First-principles data

We ran r²SCAN on osmium (Os) (P6<sub>3</sub>/mmc) (stretched along [10-10], otherwise unconstrained) (remark: past the first instability in r2SCAN) and found that its ρv² of the slowest elastic wave at 15% elongation is 27.6 GPa.